Simulation summary

crystal & case & theory & remark & result \\
\hline
PH* on NiSi(010) (Ni/Si termination, cell with b < a < c) & - & rev-vdW-DF2 & this method missed its lab check & formation energy (reference species: PH$_3$(g), H$_2$(g)) -1.41 eV \\
Ru(PhEt) adsorbed on Ru(0001) & PhEt: ethylbenzene & RPBE//rev-vdW-DF2 & the same calculation in rev-vdW-DF2 missed its lab check & formation energy E$_f$ with respect to solid ruthenium and gaseous CH$_4$ and H$_2$ 8.86 eV \\
interstitial oxygen in amorphous Ga$_2$O$_3$ & site that forms a peroxide in charge state 0, with O–Ga bond lengths of 1.95 and 2.01 Å for one O and 2.02 and 2.13 Å for the other, E$_F$ at the CBM, referenced to ½O$_2$ & DD-PBE0 & a learned potential made the glass; not checked against measurements, and a related check on crystals missed; a single hole may be bound too weakly; one site in one model & E^f (q = -1) -0.21 eV \\
Mo(CH2CHCH2)Cp adsorbed on Mo(321) & - & r²SCAN+rVV10//rev-vdW-DF2 & the same calculation in rev-vdW-DF2 missed its lab check & formation energy E$_f$ with respect to solid molybdenum and gaseous CH$_4$ and H$_2$ 5.51 eV \\
O at an interstitial site in low-density amorphous InGaZnO$_4$, ρ = 5.24 g cm⁻³ & at a site where it rests at charge 0 as a peroxide ion, with O bonded to Ga at 1.93 Å, In at 2.14 Å, and O bonded to In at 2.24 Å, Zn at 2.31 Å, In at 2.31 Å, Fermi level at the conduction band minimum, against ½O2 & HISS & a learned potential made the glass; not checked against measurements, and a related check on crystals missed; one site in one model & E^f (q = 0) 0.89 eV; E^f (q = -2) -1.28 eV \\
SiH2CH2CHCH2 adsorbed on Si-terminated MnP-type RhSi(011) (axes b < a < c) & - & optB88-vdW//rev-vdW-DF2 & the same calculation in rev-vdW-DF2 missed its lab check & energy of formation from CH$_4$(g), SiH$_4$(g) and H$_2$(g) 1.24 eV \\
F at an interstitial site in amorphous In-Zn oxide (In:Zn = 1:1 at. ratio) & site-averaged, E$_F$ at the CBM, relative to ½F$_2$ & DD-PBE0 & a learned potential made the glass; not checked against measurements & E^f (q = -1) -3.10 eV \\
O at an interstitial site in amorphous In-Zn oxide (In:Zn = 1:3 at. ratio) & at a site where it rests at charge 0 as a peroxide ion, with O bonded to Zn at 1.99 Å, In at 2.20 Å, In at 2.52 Å, and O bonded to Zn at 1.95 Å, In at 2.14 Å, Fermi level at the conduction band minimum, against ½O2 & HSE06 & a learned potential made the glass; not checked against measurements, and a related check on crystals missed; one site in one model & E^f (q = 0) 0.87 eV; E^f (q = -2) 0.07 eV \\
Co(PF$_2$)(PF$_3$)(ads) on CoAl(110) with Al/Co termination & - & RPBE//rev-vdW-DF2 & the same calculation in rev-vdW-DF2 missed its lab check; some starts fell apart, so it may be short-lived & E$_{form}$ using solid Co and HF, PH$_3$ and H$_2$ gases as references -3.05 eV \\
Si* on Co(0001) & - & rev-vdW-DF2 & this method missed its lab check & formation energy (reference species: SiH$_4$(g), H$_2$(g)) -0.60 eV \\
O atom adsorbed on the Al/Ni-terminated (110) surface of NiAl & - & r²SCAN+rVV10//rev-vdW-DF2 & the same calculation in rev-vdW-DF2 missed its lab check & formation energy (reference species: H$_2$O(g), H$_2$(g)) -0.83 eV \\
CH$_2$CHC adsorbed on the Ir(111) surface & - & rev-vdW-DF2 & this method missed its lab check & formation energy (reference species: CH$_4$(g), H$_2$(g)) 2.30 eV \\
AlCpI adsorbed on Al-terminated Al3Ti(110) & - & optB88-vdW//rev-vdW-DF2 & the same calculation in rev-vdW-DF2 missed its lab check & E$_{form}$ using solid Al and CH$_4$, HI and H$_2$ gases as references 2.96 eV \\
O at an interstitial site in amorphous In-Ga oxide (In:Ga = 2:1 at. ratio) & peroxide-type site, coordination in charge state 0: O_a (Ga 1.88 Å, In 2.39 Å), O_b (Ga 1.90 Å, In 2.23 Å), Fermi level: CBM, reference: ½O$_2$ & DD-PBE0 & a learned potential made the glass; not checked against measurements, and a related check on crystals missed; one site in one model & E^f (q = 0) 0.86 eV; E^f (q = -2) -1.34 eV \\
SiIN(CH$_3$)$_2$ adsorbed on Si-terminated t-MoSi$_2$(112) & - & rev-vdW-DF2 & this method missed its lab check; some starts fell apart, so it may be short-lived & E$_f$ vs. CH$_4$(g), NH$_3$(g), SiH$_4$(g), HI(g) and H$_2$(g) -0.62 eV \\
self-adatom on Rh(111) precovered with 23.8 B atoms nm⁻² & simulation cell of 1.01 nm² in the surface plane & r²SCAN+rVV10//rev-vdW-DF2 & the same calculation in rev-vdW-DF2 missed its lab check on clean surfaces; the surface itself rearranges; the layer rearranges into a lower form than its reference; an adsorbed state may be short-lived; the layer has a lower arrangement that the search missed; the slab's lower magnetic state isn't used & E$_{form}$ relative to bulk Rh -0.28 eV; adsorption energy difference from the bare surface (positive if weaker) -1.90 eV \\